Computed values

Compound, Symmetry, Method, Remark, Onset of direct absorption at 1 per μm [eV], Calculated onset above band gap [eV], Onset of direct absorption at 10 per μm [eV], Direct absorption at 589 nm [per μm], Efficiency of an ideal solar cell 0.5 μm thick by direct absorption [%]
Tl2ZrBr6, R-3, r2SCAN+rVV10 shifted to the HSE06 gap, -, 3.63, 0.07, 3.93, 0.00, 0.8
C12H8N4O14Pr2, C2/c, r2SCAN+rVV10 shifted to the HSE06 gap, 4f levels left out, 4.58, 0.04, 4.68, 0.00, 0.0
MnGa2Se2S2, "C2, #5", r2SCAN shifted to the HSE06 gap, -, 3.18, 0.06, 3.57, 0.00, 2.9
Na4NiSeO6, "C2, #5", r2SCAN+U shifted to the HSE06 gap, -, 4.10, 0.77, 4.84, 0.00, 0.3
actinium oxychloride (AcOCl), "P4/nmm, #129", r2SCAN shifted to the HSE06 gap, -, 6.67, 0.87, 7.39, 0.00, 0.0
Rb2PBr5, I4mm, r2SCAN+rVV10 shifted to the HSE06 gap, -, 3.36, 0.30, 3.40, 0.00, 1.8
Cu3P8S6Cl3, Pnma, r2SCAN shifted to the HSE06 gap, -, 3.07, 0.13, 3.74, 0.00, 3.6
Cd2(SeO4)(OH)2, "C2/c, #15", r2SCAN shifted to the HSE06 gap, -, 4.59, 0.73, 5.56, 0.00, 0.0
K2Mg(SeO3)2, "R-3m, #166", r2SCAN shifted to the HSE06 gap, -, 6.10, 0.02, 6.12, 0.00, 0.0
TlYGeBr6, P312, r2SCAN+rVV10 shifted to the HSE06 gap, -, 4.17, 0.26, 4.19, 0.00, 0.0
Gd(OH)2Cl, Pnma, r2SCAN+rVV10 shifted to the HSE06 gap, -, 6.31, 0.19, 6.72, 0.00, 0.0
C6H6CaCl2N2O, "Pc, #7", r2SCAN+rVV10 shifted to the HSE06 gap, -, 5.10, 0.31, 5.23, 0.00, 0.0
Ba3MoO6, C2/m, r2SCAN shifted to the HSE06 gap, -, 3.88, 0.57, 4.21, 0.00, 0.2
C30H22Br8Cd2N4O12, "P-1, #2", r2SCAN+rVV10 shifted to the HSE06 gap, -, 4.55, 0.12, 4.82, 0.00, 0.0
olivine-type NaLuSiO4, -, r2SCAN shifted to the HSE06 gap, -, 6.62, 0.48, 7.94, 0.00, 0.0
C10H14O, Cmc21, r2SCAN+rVV10 shifted to the HSE06 gap, -, 6.78, 1.60, 6.88, 0.00, 0.0
Tl2PdF4, C2/m, r2SCAN shifted to the HSE06 gap, -, 3.64, 0.28, 4.04, 0.00, 0.7
C3H7N2O4PS, "P2_1/c, #14", r2SCAN+rVV10 shifted to the HSE06 gap, -, 4.76, 0.00, 4.81, 0.00, 0.0
Al7BN8, "Cm, #8", r2SCAN shifted to the HSE06 gap, -, 5.21, 0.13, 6.43, 0.00, 0.0
Rb2DyAcSe4, P2/m, r2SCAN+rVV10 shifted to the HSE06 gap, 4f levels left out, 3.23, 0.31, 3.54, 0.00, 2.5
Rb(UO2)2(C2O4)2(OH)·2H2O, "P2_1/m, #11", r2SCAN shifted to the HSE06 gap + spin-orbit coupling, -, 4.11, 0.01, 5.08, 0.00, 0.0
lead oxalate (PbC2O4), "P-1, #2", r2SCAN+rVV10 shifted to the HSE06 gap, -, 4.20, 0.04, 5.78, 0.00, 0.0
Li2CaPbF8, "I-4, #82", r2SCAN shifted to the HSE06 gap, -, 5.30, 0.14, 5.51, 0.00, 0.0
CaBi2O(PO4)2, Pnma, r2SCAN shifted to the HSE06 gap + spin-orbit coupling, -, 3.45, 0.07, 3.96, 0.00, 1.0